First-principles data

According to PBEsol, Si-doped polar orthorhombic (Pca2_1) ZrO2 with Si on 3.12% of the cation sites and uncompensated vacancies on 1.56% of the O sites (zero external stress, one special quasi-random Zr31SiO63 cell, domain-wall-free switching with interchange of the spacer and polar layers) (remark: not checked against measurements) has a switching barrier of 41.1 meV per formula unit, an energy of the reversed state relative to the start, with the dopants left in place of 26.6 meV per formula unit and a spontaneous polarization (half the charge switched along c) of 50.0 μC/cm².

According to ωB97M-V//ωB97X-D3(BJ), gaseous Ru(CO)2(py) (name: dicarbonyl(pyridine)ruthenium) (remark: not checked against measurements) has an adiabatic ionization energy of 6.03 eV.

According to ωB97M-V/SMD//B3LYP-D4, Si-N bond breaking in silicon nitride (modeled by the cluster Si(OH)3-NHSiH3) by an aqueous etchant of HF plus HCl (associative route in 1 M pre-associated etchant with 3 extra explicit solvent waters) (remark: this method missed its lab check) has a Gibbs energy of the reactant complex relative to the separated reactants (25 °C) of 4.6 kJ/mol, a Gibbs energy of the first transition state relative to the separated reactants (Si-F forms and H transfer, 25 °C) of 21.1 kJ/mol, a Gibbs energy of the intermediate relative to the separated reactants (adduct, 25 °C) of -25.4 kJ/mol, a Gibbs energy of the second transition state relative to the separated reactants (Si-N breaks, 25 °C) of -10.0 kJ/mol and a Gibbs energy of the product complex relative to the separated reactants (25 °C) of -78.7 kJ/mol.

According to rev-vdW-DF2, 2,2,6,6-tetramethyl-3,5-heptanedione (enol) adsorbed on bare Ru(0001) (non-dissociative adsorption, θ = 0.63 nm⁻²) has a shortest bond from adsorbate O to surface Ru of 2.04 Å.

According to a collision-limit estimate on CCSD(T)//PBE0-D3(BJ), the gas-phase reaction MnCp(CO)2(NMe3) → MnCp(CO)2 + NMe3 (remark: not checked against measurements; a ground state's spin is unsure) has a log10 of an upper bound on the high-pressure rate constant in s⁻¹ (200 °C) of 3.8, a log10 of an upper bound on the high-pressure rate constant in s⁻¹ (300 °C) of 6.7 and a log10 of an upper bound on the high-pressure rate constant in s⁻¹ (400 °C) of 8.8.

According to RPBE on r²SCAN geometries, a knocked-on carbon atom in SiC in #216 (22.6 eV PKA bonded to 4 Si, 184-atom supercell, 0 K, recoil along [1 0.08 0.09], 55° from the direction to a bonded neighbor, impact parameter 0.5 Å relative to the C atom 4.3 Å ahead, single trajectory) (remark: not checked against measurements) has a potential energy over the perfect crystal's (at the trajectory's highest frame) of 17.80 eV.

According to rev-vdW-DF2//r²SCAN+rVV10, the reaction HfCp(NMe2)3 → C11H22HfN3* + H* (by C-H scission; HfCp(NMe2)3 = (cyclopentadienyl)tris(dimethylamido)hafnium) at a full inhibitor layer of iodoethane (bound by EtI → C2H5* + I*; 2.7 per nm²), less one molecule per cell, on bare Cu(111) surface (cell footprint 1.48 nm²) (remark: not checked against measurements) has a transition-state energy (relative to the separated reactants) of -0.23 eV, an activation barrier (from the adsorbed state) of 0.73 eV and a shift of the transition-state energy by the inhibitor (inhibited less uninhibited surface, each at its best site) of 0.11 eV.

According to r2SCAN, Ga on Zn's site at the I1 stacking fault on (0001) in ZnO in P63mc (charge +1) (remark: not checked against measurements) has a segregation energy (on the site nearest the fault plane, negative if bound, from the side of the polar fault on which the guest's energy is lower) of 0.027 eV and a segregation energy (on the lowest site near the fault, negative if bound, from the side of the polar fault on which the guest's energy is lower) of 0.000 eV.

At the transition-state theory on RPBE//r²SCAN+rVV10 level, the reaction SiH3CH3(g) → SiH2CH3* + H* (dissociative adsorption) at the two atoms of one dimer (bare Si and bare Si) on clean Si(001)-(2×1) with one subsurface P atom just below the reaction site (cell cross-section 2.36 nm² parallel to the surface) (remark: r2SCAN+rVV10 missed its lab check on barriers) shows a log10 of the rate of crossing the barrier in s⁻¹ (from the gas at 1 Torr, per free site, 400 °C) of -1.6, a log10 of the rate of crossing the barrier in s⁻¹ (from the gas at 1 Torr, per free site, 600 °C) of -0.8, a log10 of the rate of crossing the barrier in s⁻¹ (from the gas at 1 Torr, per free site, 800 °C) of -0.3 and a log10 of the rate of crossing the barrier in s⁻¹ (from the gas at 1 Torr, per free site, 1000 °C) of 0.1.

According to r²SCAN+rVV10, a (111) superlattice of perovskite SrTiO3 and CaTiO3 (3 and 1 cation planes in turn, stress-free, space group P1) (remark: not checked against measurements) has an effective coordination number of Ca of 8.8, a largest displacement of Ca from its ideal site of 0.16 Å, a mean bond length of Ti of 1.946 Å, a shortest bond of Ti of 1.893 Å, an effective coordination number of Ti of 5.9 and a largest displacement of Ti from its ideal site of 0.12 Å.

According to rev-vdW-DF2, an ordered monolayer of the aminosilane C14H16F17NSi (O-H* + R-SiMe2(NMe2) → O-SiMe2R* + HNMe2, R = 1H,1H,2H,2H-perfluorodecyl) on hydroxylated α-Al2O3(0001), with 15.3 bridging OH per nm² (3.41 molecules per nm², 2 per cell) (remark: this kind of calculation missed its lab check) has a monolayer thickness (from the uncoated surface's top atom to the molecules', not counting H) of 15.8 Å.

According to r²SCAN+rVV10, the etch step (*Ge)(*GeH)(*Si)SiH + H2O(g) → (*Ge)(*Si)SiH(OH) + *GeH2 (H2O breaking the Si-Ge dimer bond) on Si0.5Ge0.5(100)-(2×1) with its dimer atoms each bearing one H (bonded neighbors of one Si in the initial state: H (1.49 Å), Si (2.36 Å), Ge (2.40 Å), Ge (2.45 Å), lateral cell area 1.22 nm²) (remark: one random arrangement of the alloy) has a length of the new Si-O bond in the product of 1.65 Å and a length of the new Ge-H bond in the product of 1.53 Å.

At the HSE06 level, Hf2Ga3 in #43 (after r2SCAN structural relaxation, unit cell with c < a < b) shows a ballistic conductance per area (across the (001) plane) of 0.494 ×10¹⁵ S/m², a ballistic conductance per area (across the (100) plane) of 0.345 ×10¹⁵ S/m², a ballistic conductance per area (across the (010) plane) of 0.327 ×10¹⁵ S/m², a ballistic conductance per area (across the (110) plane) of 0.341 ×10¹⁵ S/m², a ballistic conductance per area (across the (101) plane) of 0.457 ×10¹⁵ S/m² and a ballistic conductance per area (across the (011) plane) of 0.473 ×10¹⁵ S/m².

At the r²SCAN+rVV10 on rescaled r²SCAN geometries level, H trapped at a vacancy of Al in Ti2AlN in P63/mmc (H next to 3 Ti, including the vacancy's formation, H taken from H2 gas, removed Al referred to the pure element) (remark: not checked against measurements) shows a solution energy (without zero-point energy) of 2.18 eV and a solution energy (with zero-point energy from r2SCAN) of 2.25 eV.

According to scalar-relativistic Hartree-Fock, an isolated pair of neutral F and As atoms (lowest electronic state found, head-on collision, by centre-of-mass energy) (remark: not checked against measurements) has a distance of closest approach (at 1000 eV) of 0.4198 Å and a distance of closest approach (at 3000 eV) of 0.2738 Å.

According to LAK on r²SCAN geometries, a Ga atom (bonded to 4 O; 2.98 Å from the defect) at interstitial H (charge -1; as H on metal; nearest metals Ga at 1.5 Å, Ga at 1.8 Å, Ga at 3.0 Å, Ga at 3.1 Å and Ga at 3.2 Å) in amorphous GaZnO_x (Ga/Zn = 5/1) (remark: such values missed their lab check; a learned potential made the glass; usually not the lowest form at this charge) has a quadrupole coupling C_Q of ⁷¹Ga of 15.6 MHz.

According to HISS, interstitial H in amorphous InGaZnO4 of low density (5.24 g/cm³) (Fermi level at the conduction band minimum, against ½H2) (remark: a learned potential made the glass; the activation energy is too high, to judge by measurements) has a standard deviation over samples of the lowest formation energy plus long-range migration barrier (charge +1) of 0.18 eV.

According to ωB97M-V//ωB97X-D3(BJ), the gas-phase dissociation SiHMeCl⁻ → SiHCl + CH3⁻ (remark: not checked against measurements) has a dissociation energy at 0 K of 4.01 eV.

At the RPBE//PBE0-D3(BJ) level, the gas-phase reaction Zr2I8 → 2 ZrI4 (remark: not checked against measurements) shows a dissociation enthalpy at 298 K of -36.8 kJ/mol.

At the r2SCAN level, an In atom (neighbours O at 2.03, 2.13, 2.17, 2.22 and 2.35 Å; nearest metal Zn at 2.85 Å; 4.92 Å from the defect) at an O vacancy (charge +1; the missing O was bonded to 2 In and 2 Zn; nearest metals In at 2.0 Å, Zn at 2.1 Å, In at 2.2 Å, Zn at 2.9 Å and Zn at 3.5 Å) in amorphous InZnO_x (In/Zn = 1/2) (remark: a learned potential made the glass; it may ionize in a larger cell; this form is never the stable one in HSE06) shows a net s spin on the atom (in its PAW sphere) of 0.004 electrons, a net p spin on the atom (in its PAW sphere) of 0.001 electrons and a net d spin on the atom (in its PAW sphere) of 0.001 electrons.

According to r²SCAN with semicore states, an O atom (bonded to 1 Ga and 3 Zn at 1.90 to 2.27 Å) in amorphous In-Ga-Zn oxide (In:Ga:Zn = 1:3:6) (defect-free, quenched sample 1) (remark: such values missed their lab check; a learned potential made the glass) has a quadrupole coupling C_Q of ¹⁷O of 2.37 MHz.

According to RPBE//rev-vdW-DF2, P adlayer on the Rh(211) surface (1.07 nm² of surface per periodic cell) (remark: the surface itself rearranges; at best metastable in rev-vdW-DF2; may be far too high, as forms that rebuild the surface were set aside) has a mean formation energy per adsorbate (20.6 per nm², against PH3(g) and H2(g)) of -0.43 eV.

At the rev-vdW-DF2 level, CH2C(O)CHC(CH2)O_ads on molybdenum (111) shows a net Bader charge on the adsorbate of -1.82 e, a work function change on adsorption (one adsorbate per 1.2 nm²) of -0.04 eV and a highest harmonic wavenumber of the adsorbate of 2991 cm-1.

According to transition-state theory on HSE06-D3(BJ)//r²SCAN+rVV10, the reaction N-H* + Ru(EtCp)(NC4H4) → N-Ru(EtCp)* + pyrrole (Ru(EtCp)(NC4H4) = (ethylcyclopentadienyl)(pyrrolyl)ruthenium) at a full inhibitor layer of acetic acid (bound by AcOH + NH2* → C2H3O2* + NH3; 4.3 per nm²) on NH2/NH-terminated amorphous Si3N4 (4.3 NH2/nm², 4.3 NH/nm²) (1.16 nm² surface unit cell, gas-phase pressure of 10 Pa) (remark: not checked against measurements; its edge-sharing tetrahedra may be unusually reactive; one patch of a glass that a learned potential made; the slab has a lower form; with estimated vibrations) has a Arrhenius activation energy of the reaction from the adsorbed state (250 °C) of 2.29 eV, a log10 of the rate constant of the reaction from the adsorbed state in s⁻¹ (250 °C) of -9.8, a log10 of the reverse rate constant in s⁻¹ (250 °C) of 8.1, a Arrhenius activation energy of desorption of the gaseous product (250 °C) of 1.02 eV, a log10 of the rate constant of desorption of the gaseous product in s⁻¹ (250 °C) of 8.8 and a log10 of the reaction probability per collision (250 °C) of -20.2.